Simulation summary

Compound; System; Functional; Remark; Trap energy ET − EV for the +1/0 transition, with respect to the Si₀.₅Ge₀.₅ valence band [eV]; Depth of the (+1/0) level below the Si₀.₅Ge₀.₅ conduction band minimum [eV]; (+1/0) charge transition level above the VBM of amorphous SiO₂ [eV]; Energy from the +1/0 transition level up to the amorphous SiO₂ CBM [eV]; Trap energy ET − EV for the 0/-1 transition, with respect to the Si₀.₅Ge₀.₅ valence band [eV]; Depth of the (0/-1) level below the Si₀.₅Ge₀.₅ conduction band minimum [eV]
interstitial hydrogen near the interface of SiO₂ with Si₀.₅Ge₀.₅(001) pseudomorphically strained to Si; depth of 1.1 Å in amorphous SiO₂ from interface 2, 2 Si neighbor(s) in charge state +1, 1 Si neighbor(s) in charge state -1; HSE06; "one site in one model; its rebonding leaves an atom further out short of a bond; its depth differs with its charge; this method missed its lab check"; 0.17; 0.57; 4.78; 2.70; 0.27; 0.47